DFT results

Q: What does r²SCAN give for trigonal GaSc2F9 (#164)?
A: The bulk elastic modulus is 108 GPa.

Task: estimate the SevenNet-l3i5 (machine-learned potential) result for monoclinic Ni4Co4Ti3Sc (#8).
Answer: bulk elastic modulus 158 GPa